Computed values

When sodium thallium platinum oxide (NaTlPtO<sub>4</sub>) (space group Imma, orthorhombic) is calculated with r2SCAN meta-GGA, the nearest neighbours (Pt–O) is 2.01 Å, the nearest neighbours (Na–O) is 2.22 Å and the nearest neighbours (Tl–O) is 2.26 Å. When Zr<sub>3</sub>Ru<sub>4</sub>Ga intermetallic (space group P4/mmm, tetragonal) is calculated with r2SCAN meta-GGA, the energy of formation is -0.66 eV/atom. When Ca3Pd2Au4 (space group C2/m) is calculated with r2SCAN meta-GGA, the plasma frequency is 4.49 eV, the rms Fermi velocity is 6.65 ×10⁵ m/s, the resistivity times mean free path is 17.3 ×10⁻¹⁶ Ω m², the lowest plasma frequency is 3.03 eV, the highest plasma frequency is 5.11 eV and the resistivity times mean free path along best axis is 13.8 ×10⁻¹⁶ Ω m². When platinum cadmium arsenide (Pt<sub>5</sub>CdAs) (space group P4/mmm, tetragonal) is calculated with r2SCAN meta-GGA, the mean Bader basin volume (Pt) is 17.8 Å³, the mean Bader basin volume (Cd) is 13.1 Å³ and the mean Bader basin volume (As) is 12.5 Å³.